Formula	Space group	Case	Method	Remark	Principal ⁶⁹Ga hyperfine value (smallest in size) [MHz]	Principal ⁶⁹Ga hyperfine value (middle in size) [MHz]	Principal ⁶⁹Ga hyperfine value (largest in size) [MHz]
wurtzite GaN	P63mc	P(N)-P(N), charge +1, spin 1/2, about Cs symmetry, nucleus: Ga with 3 N at 1.92 to 1.93 Å and 1 P at 2.24 Å, 2.24 Å from the atom with the most spin, mean of 2 alike	HSE06	this charge is never the stable one; the isotropic part lacks core polarization	-24.1	-25.3	-28.2